Computed values

Q: What does HSE06 give for AlIn3P2Sb2 [Cm]?
A: The formation energy is -0.29 eV/atom.